Computed values

* monoclinic EuO7Si2V in C2, no. 5: r2SCAN+U theoretical band gap in the semiconducting spin channel 4.38 eV
* tetragonal F3FeIn in I4/mcm, no. 140: DFT-HSE06 largest unsigned sphere-projected magnetic moment among iron sites 3.45 Bohr magnetons
* monoclinic Ba2GeO4 in P2_1/c, no. 14: DFT-r2SCAN average Bader volume per Ba atom 23.8 Å³, average Bader volume per Ge atom 7.8 Å³, average Bader volume per O atom 16.0 Å³
* cubic Pt7Zn in Fm-3m, no. 225: DFT-r2SCAN N_5d(EF) of Pt in states/(eV·Pt atom) 1.22, N_3d(EF) of Zn in states/(eV·Zn atom) 0.006
* tetragonal CuLi3O3 in P4_2/mnm, no. 136: r2SCAN shifted to the HSE06 gap direct absorption onset at α = 1 μm⁻¹ 3.17 eV, theoretical E_onset − Eg 0.24 eV, direct absorption onset at α = 10 μm⁻¹ 3.29 eV, direct contribution to the absorption coefficient at 589 nm 0.00 per μm, theoretical maximum power conversion efficiency of a 0.5 μm thick solar cell from direct absorption 2.9 %
* La3PtN in Pnma: DFT-r2SCAN electronic density of states N(EF) with SO coupling 0.82 per eV per atom, atomization energy per atom with SOC 5.47 eV per atom
* orthorhombic Al3Ca3Pd2 in Pnma, no. 62: DFT-r2SCAN DOS at EF 0.48 per eV per atom
* Na4RuN3 in Cc: DFT-r2SCAN atomic volume 15.9 Å^3/atom